Computed values

With LDA, we obtain for Co2PdAl3 in P-3m1 (remark: doubtful) a formation energy referenced to the Pm-3m phases of PdAl and CoAl of 72.86 meV atom⁻¹.